Calculated properties

| Formula | Symmetry | Case | Functional | Result |
|---|---|---|---|---|
| LiMg14O16Sb | P4/mmm, No. 123 | (110) plane strained biaxially by +0.75% | PET-OMAD-S (machine-learned potential) | strain energy 1.131 meV per atom; average in-plane stress (σxx + σyy)/2 (tensile > 0) 2.427 GPa |
| CO2Ti2 | I-4m2, No. 119 | (110) plane strained biaxially by +1.2% | PBE+D3(BJ) | strain energy 0.836 meV per atom; average in-plane stress (σxx + σyy)/2 (tensile > 0) 1.055 GPa |
| AlGa2N3 | P6_3mc, No. 186 | +2.25% shear, axes [0001] and [11-20] | PET-MAD-S 1.6 (machine-learned potential) | strain energy 1.776 meV per atom; shear stress σs 2.264 GPa |
| Hf2O8TiZr | Cmmm, No. 65 | (010) plane strained biaxially by +2.4% | PET-OMat-S (machine-learned potential) | strain energy 21.89 meV per atom; average in-plane stress (σxx + σyy)/2 (tensile > 0) 11.34 GPa |